| compound | case | theory | remark | energy of the crystal that it was cut from relative to the bulk rutile (P42/mnm) phase [meV per cation] |
|---|---|---|---|---|
| a free-standing (010) film of 2 cation layers cut from brookite (Pbca) TiO2 | indexed on a 9.2 × 5.4 × 5.1 Å cell, bare | LDA on r²SCAN+rVV10 geometries | not checked against measurements; these methods wrongly put other TiO2 phases below rutile | -31.7 |